Al₂Mg₂SbN₅ (P1) by hybrid DFT (HSE06) -> calculated smallest valence-to-conduction band separation at the same k-point 3.45 eV
Ga₂AgLiTe₄ (I-4) by hybrid DFT (HSE06) -> calculated smallest valence-to-conduction band separation at the same k-point 1.98 eV
V₃Fe₅O₁₂ (C2) by r²SCAN+U -> density 4.74 g cm⁻³
KAlC₂O₆ (R-3) by DFT (PBE) -> calculated smallest valence-to-conduction band separation at the same k-point 4.99 eV
Bi₄Pb₅Pd (I-4) by DFT (PBE) -> total magnetic moment per atom 0.0 μB per atom
ReNaO₄ (P-43m) by DFT (PBE) -> total magnetic moment per atom 0.0 μB per atom
Lu2UO5 (Cm) by DFT (r2SCAN) -> density 9.83 g cm⁻³, energy relative to competing phases 94 meV atom⁻¹, cohesive energy per atom 7.24 eV/atom
BaC₂O₄ (I4/mcm) by PBE0 -> enthalpy of formation -1.9 eV/atom
NdTeCl (Pnma) by DFT (PBE) -> density 6.18 g cm⁻³, energy relative to competing phases 13 meV atom⁻¹
ordered Cs₀.₅Rb₁.₅O (P-4m2) by DFT (r2SCAN) -> density 4.32 g cm⁻³, energy relative to competing phases 26 meV atom⁻¹, cohesive energy per atom 2.48 eV/atom
Hg₄O₂BrF (Cc) by r²SCAN+D4 -> enthalpy of formation -0.7 eV/atom
CsTa(PO4)2 (C2/m) by DFT (r2SCAN) -> enthalpy of formation -2.7 eV/atom